At the r2SCAN+U level, MnGeO4 (space group Cmmm) shows a net moment of 0.00 μB/atom.